## rhombohedral magnesium tin nitride (space group R-3m, no. 166)
DFT (PBEsol) results
m<sub>e</sub>*: 0.17 m_0

## rock-salt caesium hydride (space group Fm-3m, no. 225)
r2SCAN+D3(BJ) results
m<sub>e</sub>*: 0.46 m_0